Crystal  Symmetry  Case  Method  Result
Ba2 Bi1 O9 Sc1 Sn2  #65  -  MS2  calculated smallest direct gap 2.556 eV
Cd1 Sn1 Te4 Zn2  #82  (001) in-plane biaxial strain of +1.5%  PET-MAD-S 1.6 (machine-learned potential)  volume 34.2 Å³/atom
Sn5Se7  C2/m  -  PET-OMat-S (machine-learned potential)  bulk modulus 19 GPa
Ba2 Lu2 O5  #46  (100) in-plane biaxial strain of -0.75%  hybrid DFT (HSE06)  calculated band gap 3.74 eV
TiMnFePt  F-43m  -  MACE-MPA-0 (machine-learned potential)  lowest optical phonon at the zone centre (negative if imaginary) 146.4 cm⁻¹
ordered VSe1.5Te0.5  #160  -  HISS  net magnetic moment 0.35 μB/atom
Ta2CrS6  P-31m  -  rev-vdW-DF2  density of states within about 0.2 eV of the Fermi level 0.241 states/eV per atom; spin polarisation near the Fermi level -84.58 %; largest spin moment on one atom 2.249 μB
MgBi2O6  P-31m  -  PBEsol+D3  volume 12.9 Å³/atom